Simulation summary

r2SCAN+rVV10 run on free-standing (111) slab of nonpolar orthorhombic (Pbcn) HfO2 with 5 cation layers, indexed on a 4.9 × 5.7 × 5.2 Å cell, at +3% biaxial strain, bare (remark: not checked against measurements; it may have no barrier to the lower form; only metastable) finished: in-plane surface stress τ in the direction of the 7.36 Å cell vector (positive in tension) = 0.74 N/m, surface stress perpendicular to the 7.36 Å cell edge (tensile positive) = 0.80 N/m, shear surface stress along the 7.36 Å cell edge (absolute value) = 0.71 N/m